Simulation summary

Within PBEsol, CaYC4 [Cmmm, no. 65] (+3% axial strain in the [001] direction) is found to have a lowest optical phonon at the zone centre (negative if imaginary) of 91.64 cm⁻¹. CdCoSnSe4 [I-4] was studied in MACE-MPA-0 (machine-learned potential) (remark: not the ground state), where its lowest optical phonon at the zone centre (negative if imaginary) equals 52.69 cm⁻¹.